When a substitutional vanadium impurity at the Si site next to the C vacancy in 4H-CSi (4H polytype, charge -2, spin 1/2, on the hexagonal site of C and the quasi-cubic site of Si, about Cs symmetry, nucleus: Si with 4 C at 1.85 to 1.90 Å, 2.99 Å from the atom with the most spin, mean of 2 alike) is calculated with PBEsol on HSE06 geometries (remark: the isotropic part lacks core polarization), the ²⁹Si Fermi contact term is -27.7 MHz and the axial spin-dipolar term b of the ²⁹Si A-tensor (A∥ = a_iso + 2b) is -0.78 MHz.